DFT results

r²SCAN+rVV10 predicts that the (101) surface of Zn2GeSe4 [I-42m] has an ionization energy (IE) calculated with a semilocal XC functional of 6.11 eV and a semi-local DFT electron affinity (EA) of 4.13 eV.